## amorphous indium gallium zinc oxide with an atomic ratio of In:Ga:Zn = 1:3:2, O atom (bonded to 2 Ga and 1 Zn; 2.87 Å from the defect) at an O vacancy (charge 0; the missing O was bonded to 2 Ga and 1 Zn; nearest metals Ga at 1.7 Å, Ga at 1.7 Å, Zn at 2.8 Å, Ga at 3.2 Å and Ga at 3.3 Å)
LAK on r2SCAN geometries results
remark: such values missed their lab check; a learned potential made the glass
nuclear quadrupole coupling constant C_Q of ¹⁷O: 4.82 MHz

## amorphous Ga-Zn oxide (Ga:Zn = 1:1), O atom (bonded to 2 Ga and 1 Zn; 3.31 Å from the defect) at an O vacancy holding one H (charge +1; as H on metal; the missing O was bonded to 2 Ga and 2 Zn; nearest metals Ga at 1.8 Å, Ga at 2.1 Å, Zn at 2.4 Å, Zn at 2.4 Å and Zn at 3.5 Å)
DFT-r2SCAN results
remark: such values missed their lab check; a learned potential made the glass
nuclear quadrupole coupling constant C_Q of ¹⁷O: 5.39 MHz
η (EFG): 0.56

## amorphous indium gallium zinc oxide with an atomic ratio of In:Ga:Zn = 2:1:3, O atom (bonded to 2 In, 1 Ga and 1 Zn at 1.92 to 2.19 Å), defect-free, quenched sample 3
HSE06 on r2SCAN geometries results
remark: such values missed their lab check; a learned potential made the glass
nuclear quadrupole coupling constant C_Q of ¹⁷O: 1.12 MHz

## amorphous oxide of In and Ga in the atomic ratio 1:5, O atom (neighbours Ga at 1.86 Å (which has 5 O), Ga at 1.89 Å (3 O), In at 2.11 Å (5 O); 2.44 Å from the defect) at an O vacancy (charge 0; the missing O was bonded to 3 Ga; nearest metals Ga at 1.4 Å, Ga at 1.6 Å, Ga at 2.8 Å, Ga at 3.2 Å and Ga at 3.4 Å)
DFT-r2SCAN results
remark: such values missed their lab check; a learned potential made the glass
nuclear quadrupole coupling constant C_Q of ¹⁷O: 5.70 MHz
η (EFG): 0.16

## amorphous indium gallium zinc oxide with an atomic ratio of In:Ga:Zn = 5:1:6, O atom (bonded to 1 In, 1 Ga and 2 Zn; 3.53 Å from the defect) at an O vacancy (charge +2; the missing O was bonded to 2 In and 2 Zn; nearest metals Zn at 2.2 Å, In at 2.2 Å, Zn at 2.6 Å, In at 2.6 Å and Ga at 3.3 Å)
HSE06 on r2SCAN geometries results
remark: such values missed their lab check; a learned potential made the glass
nuclear quadrupole coupling constant C_Q of ¹⁷O: -2.28 MHz

## amorphous indium gallium zinc oxide with an atomic ratio of In:Ga:Zn = 2:3:1, O atom (bonded to 1 In and 2 Ga; 3.31 Å from the defect) at an O vacancy holding one H (charge -1; as H on metal; the missing O was bonded to 2 In, 1 Ga and 1 Zn; nearest metals In at 1.7 Å, Zn at 2.2 Å, Ga at 2.3 Å, In at 3.1 Å and Ga at 3.4 Å)
DFT-r2SCAN results
remark: such values missed their lab check; a learned potential made the glass; it may ionize in a larger cell; metals trap two of the electrons, and in HSE06 such forms are almost never as stable as charge +1
nuclear quadrupole coupling constant C_Q of ¹⁷O: 5.82 MHz
η (EFG): 0.36

## amorphous oxide of In and Ga in the atomic ratio 1:1, O atom (bonded to 2 In and 1 Ga; 3.54 Å from the defect) at interstitial H (charge +1; as a hydroxyl; nearest metals Ga at 2.4 Å, Ga at 2.5 Å, Ga at 2.5 Å, Ga at 2.6 Å and In at 3.2 Å)
HSE06 on r2SCAN geometries results
remark: such values missed their lab check; a learned potential made the glass
nuclear quadrupole coupling constant C_Q of ¹⁷O: 7.22 MHz

## amorphous indium gallium zinc oxide with an atomic ratio of In:Ga:Zn = 3:1:1, O atom (bonded to 2 In and 2 Ga; 3.09 Å from the defect) at an O vacancy holding one H (charge +1; as H on metal; the missing O was bonded to 3 In; nearest metals In at 2.0 Å, In at 2.1 Å, In at 2.3 Å, Zn at 2.8 Å and Ga at 3.3 Å)
HSE06 on r2SCAN geometries results
remark: such values missed their lab check; a learned potential made the glass; includes a lasting rearrangement of the glass
nuclear quadrupole coupling constant C_Q of ¹⁷O: -1.93 MHz

## amorphous oxide of In and Zn in the atomic ratio 1:5, O atom (of a hydroxyl; neighbours Zn at 1.99 Å (which has 4 O), Zn at 2.04 Å (4 O), Zn at 2.07 Å (5 O); H at 0.999 Å; 1.0 Å from the defect) at interstitial H (charge +1; as a hydroxyl; nearest metals Zn at 2.3 Å, Zn at 2.4 Å, Zn at 2.6 Å, Zn at 2.7 Å and Zn at 2.8 Å)
LAK on r2SCAN geometries results
remark: such values missed their lab check; a learned potential made the glass; includes a lasting rearrangement of the glass
nuclear quadrupole coupling constant C_Q of ¹⁷O: -4.63 MHz
η (EFG): 0.19

## amorphous indium gallium zinc oxide with an atomic ratio of In:Ga:Zn = 1:4:1, O atom (bonded to 1 In and 3 Ga; 2.81 Å from the defect) at interstitial H (charge -1; as H on metal; nearest metals Ga at 1.6 Å, Ga at 2.1 Å, In at 3.1 Å, Ga at 3.3 Å and Ga at 3.4 Å)
LAK on r2SCAN geometries results
remark: such values missed their lab check; a learned potential made the glass; usually not the lowest form at this charge; includes a lasting rearrangement of the glass
nuclear quadrupole coupling constant C_Q of ¹⁷O: -2.46 MHz

## amorphous indium gallium zinc oxide with an atomic ratio of In:Ga:Zn = 4:1:1, O atom (bonded to 2 In and 1 Ga at 1.79 to 2.15 Å), defect-free, quenched sample 6
DFT-r2SCAN results
remark: such values missed their lab check; a learned potential made the glass
nuclear quadrupole coupling constant C_Q of ¹⁷O: 4.44 MHz
η (EFG): 0.78

## amorphous oxide of In and Zn in the atomic ratio 2:1, O atom (neighbours In at 2.11 Å (which has 6 O), In at 2.11 Å (4 O), In at 2.12 Å (5 O), In at 2.44 Å (6 O); 2.63 Å from the defect) at interstitial H (charge -1; as H on metal; nearest metals In at 1.8 Å, In at 1.9 Å, In at 3.0 Å, In at 3.4 Å and Zn at 3.7 Å)
LAK on r2SCAN geometries results
remark: such values missed their lab check; a learned potential made the glass; usually not the lowest form at this charge; includes a lasting rearrangement of the glass
nuclear quadrupole coupling constant C_Q of ¹⁷O: 2.96 MHz
η (EFG): 0.57

## amorphous indium gallium zinc oxide with an atomic ratio of In:Ga:Zn = 5:1:3, O atom (bonded to 1 Ga and 3 Zn at 1.87 to 2.08 Å), defect-free, quenched sample 5
DFT-r2SCAN results
remark: such values missed their lab check; a learned potential made the glass
nuclear quadrupole coupling constant C_Q of ¹⁷O: 2.88 MHz
η (EFG): 0.52

## amorphous oxide of In and Zn in the atomic ratio 1:1, O atom (bonded to 2 In and 2 Zn; 3.04 Å from the defect) at an O vacancy with one H 2.0 Å away (charge -1; as H on metal; the missing O was bonded to 3 In and 1 Zn; the metals nearest to the vacant site are Zn at 1.5 Å, In at 2.0 Å, In at 2.3 Å, In at 2.8 Å and In at 3.0 Å)
HSE06 on r2SCAN geometries results
remark: such values missed their lab check; a learned potential made the glass; it may ionize in a larger cell; metals trap two of the electrons, and in HSE06 such forms are almost never as stable as charge +1
nuclear quadrupole coupling constant C_Q of ¹⁷O: 2.95 MHz

## amorphous oxide of Ga and Zn in the atomic ratio 1:5, O atom (bonded to 1 Ga and 3 Zn; 3.36 Å from the defect) (the higher in coupling of 2 such) at an O vacancy (charge +2; the missing O was bonded to 2 Ga and 1 Zn; nearest metals Ga at 1.9 Å, Zn at 2.2 Å, Zn at 3.3 Å, Zn at 3.5 Å and Zn at 3.5 Å)
LAK on r2SCAN geometries results
remark: such values missed their lab check; a learned potential made the glass; includes a lasting rearrangement of the glass
nuclear quadrupole coupling constant C_Q of ¹⁷O: 2.20 MHz

## amorphous indium gallium zinc oxide with an atomic ratio of In:Ga:Zn = 1:1:4, O atom (bonded to 1 In, 1 Ga and 2 Zn; 2.80 Å from the defect) at an O vacancy holding one H (charge -1; as H on metal; the missing O was bonded to 1 Ga and 2 Zn; nearest metals Ga at 1.6 Å, Zn at 1.7 Å, Zn at 2.3 Å, Zn at 3.1 Å and Zn at 3.2 Å)
HSE06 on r2SCAN geometries results
remark: such values missed their lab check; a learned potential made the glass; metals trap two of the electrons, and in HSE06 such forms are almost never as stable as charge +1; the sign means little, as η is near 1
nuclear quadrupole coupling constant C_Q of ¹⁷O: 2.80 MHz

## amorphous In-Ga oxide (In:Ga = 1:2), O atom (bonded to 1 In and 2 Ga; 2.57 Å from the defect) at interstitial H (charge -1; as a hydroxyl; nearest metals Ga at 2.5 Å, In at 2.7 Å, Ga at 3.1 Å, In at 3.2 Å and Ga at 3.2 Å)
HSE06 on r2SCAN geometries results
remark: such values missed their lab check; a learned potential made the glass; the structure isn't a minimum in HSE06; metals trap two of the electrons, and in HSE06 such forms are almost never as stable as charge +1; includes a lasting rearrangement of the glass
nuclear quadrupole coupling constant C_Q of ¹⁷O: 5.39 MHz

## amorphous oxide of In and Zn in the atomic ratio 5:1, O atom (bonded to 4 In; 3.32 Å from the defect) at an O vacancy holding one H (charge +1; as H on metal; the missing O was bonded to 3 In; nearest metals In at 2.0 Å, In at 2.0 Å, In at 2.2 Å, Zn at 3.3 Å and In at 3.6 Å)
DFT-r2SCAN results
remark: such values missed their lab check; a learned potential made the glass
nuclear quadrupole coupling constant C_Q of ¹⁷O: 3.06 MHz
η (EFG): 0.66

## amorphous oxide of Ga and Zn in the atomic ratio 2:1, O atom (bonded to 2 Ga and 1 Zn; 3.78 Å from the defect) at interstitial H (charge -1; as a hydroxyl; nearest metals Ga at 2.5 Å, Zn at 2.5 Å, Zn at 2.5 Å, Zn at 2.6 Å and Ga at 2.7 Å)
HSE06 on r2SCAN geometries results
remark: such values missed their lab check; a learned potential made the glass; metals trap two of the electrons; includes a lasting rearrangement of the glass
nuclear quadrupole coupling constant C_Q of ¹⁷O: 5.31 MHz

## amorphous oxide of In and Zn in the atomic ratio 1:2, O atom (bonded to 2 In and 2 Zn; 3.05 Å from the defect) at interstitial H (charge +1; as a hydroxyl; nearest metals Zn at 2.3 Å, Zn at 2.4 Å, Zn at 2.6 Å, Zn at 2.6 Å and Zn at 2.6 Å)
LAK on r2SCAN geometries results
remark: such values missed their lab check; a learned potential made the glass
nuclear quadrupole coupling constant C_Q of ¹⁷O: 5.11 MHz

## amorphous In-Ga-Zn oxide (In:Ga:Zn = 2:1:1), O atom (neighbours Zn at 1.87 Å (which has 4 O), Ga at 1.93 Å (5 O), In at 2.11 Å (5 O); 2.56 Å from the defect) at interstitial H (charge -1; as H on metal; nearest metals In at 1.8 Å, In at 2.1 Å, In at 2.8 Å, Ga at 3.1 Å and In at 3.2 Å)
HSE06 on r2SCAN geometries results
remark: such values missed their lab check; a learned potential made the glass; usually not the lowest form at this charge
nuclear quadrupole coupling constant C_Q of ¹⁷O: 5.28 MHz
η (EFG): 0.48

## amorphous indium gallium zinc oxide with an atomic ratio of In:Ga:Zn = 1:1:2, O atom (bonded to 3 In and 1 Zn; 2.86 Å from the defect) at an O vacancy (charge +2; the missing O was bonded to 2 In and 2 Zn; nearest metals Zn at 1.8 Å, In at 2.3 Å, In at 2.3 Å, Zn at 2.8 Å and Ga at 3.3 Å)
HSE06 on r2SCAN geometries results
remark: such values missed their lab check; a learned potential made the glass
nuclear quadrupole coupling constant C_Q of ¹⁷O: -2.39 MHz

## amorphous In2O3, O atom (bonded to 4 In; to 3 In without the defect; 2.81 Å from the defect) at two interstitial H from a split H2 (charge 0; as one H on metal and a hydroxyl; the metals nearest to either H are In at 1.7 Å, In at 2.7 Å, In at 2.8 Å, In at 2.9 Å and In at 3.2 Å)
LAK on r2SCAN geometries results
remark: such values missed their lab check; a learned potential made the glass; includes a lasting rearrangement of the glass; the sign means little, as η is near 1
nuclear quadrupole coupling constant C_Q of ¹⁷O: 2.68 MHz

## amorphous In-Ga-Zn oxide (In:Ga:Zn = 2:1:2), O atom (bonded to 3 In at 2.06 to 2.16 Å), defect-free, quenched sample 7
HSE06 on r2SCAN geometries results
remark: such values missed their lab check; a learned potential made the glass
nuclear quadrupole coupling constant C_Q of ¹⁷O: 4.32 MHz

## a-InGaZnO4, O atom (neighbours In at 2.11 Å (which has 6 O), In at 2.11 Å (5 O), In at 2.15 Å (6 O); 2.52 Å from the defect) at an O vacancy holding one H (charge -1; as H on metal; the missing O was bonded to 2 In and 2 Zn; nearest metals Zn at 1.8 Å, Zn at 2.0 Å, In at 2.1 Å, In at 2.6 Å and Zn at 3.8 Å)
DFT-r2SCAN results
remark: such values missed their lab check; a learned potential made the glass; it may ionize in a larger cell; metals trap two of the electrons, and in HSE06 such forms are almost never as stable as charge +1
nuclear quadrupole coupling constant C_Q of ¹⁷O: 5.44 MHz
η (EFG): 0.15

## amorphous In-Ga-Zn oxide (In:Ga:Zn = 1:2:1), O atom (bonded to 1 Ga and 2 Zn; 3.28 Å from the defect) at an O vacancy holding one H (charge +1; as H on metal; the missing O was bonded to 1 In and 2 Ga; nearest metals Ga at 1.7 Å, In at 2.7 Å, Ga at 2.9 Å, Ga at 3.0 Å and Zn at 3.1 Å)
HSE06 on r2SCAN geometries results
remark: such values missed their lab check; a learned potential made the glass
nuclear quadrupole coupling constant C_Q of ¹⁷O: 5.41 MHz

## amorphous oxide of Ga and Zn in the atomic ratio 5:1, O atom (bonded to 1 Ga and 2 Zn; 2.08 Å from the defect) at interstitial H (charge +1; as a hydroxyl; nearest metals Ga at 2.4 Å, Zn at 2.6 Å, Ga at 2.6 Å, Zn at 3.1 Å and Ga at 3.1 Å)
HSE06 on r2SCAN geometries results
remark: such values missed their lab check; a learned potential made the glass; includes a lasting rearrangement of the glass
nuclear quadrupole coupling constant C_Q of ¹⁷O: 5.19 MHz

## amorphous oxide of In and Ga in the atomic ratio 3:1, O atom (bonded to 4 In at 2.17 to 2.24 Å), defect-free, quenched sample 5
DFT-r2SCAN results
remark: such values missed their lab check; a learned potential made the glass
nuclear quadrupole coupling constant C_Q of ¹⁷O: 2.07 MHz
η (EFG): 0.63

## amorphous indium gallium zinc oxide with an atomic ratio of In:Ga:Zn = 1:3:6, O atom (bonded to 1 In, 1 Ga and 2 Zn; 3.53 Å from the defect) at an O vacancy (charge 0; the missing O was bonded to 1 Ga and 3 Zn; nearest metals Zn at 1.7 Å, Zn at 1.7 Å, Zn at 1.9 Å, Ga at 2.1 Å and Ga at 3.3 Å)
HSE06 on r2SCAN geometries results
remark: such values missed their lab check; a learned potential made the glass
nuclear quadrupole coupling constant C_Q of ¹⁷O: 3.61 MHz

## amorphous oxide of In and Ga in the atomic ratio 2:1, O atom (bonded to 2 In and 1 Ga; 2.55 Å from the defect) at an O vacancy (charge 0; the missing O was bonded to 2 In and 2 Ga; nearest metals In at 1.7 Å, Ga at 1.7 Å, In at 2.1 Å, Ga at 2.9 Å and Ga at 3.6 Å)
DFT-r2SCAN results
remark: such values missed their lab check; a learned potential made the glass; includes a lasting rearrangement of the glass
nuclear quadrupole coupling constant C_Q of ¹⁷O: 5.41 MHz
η (EFG): 0.33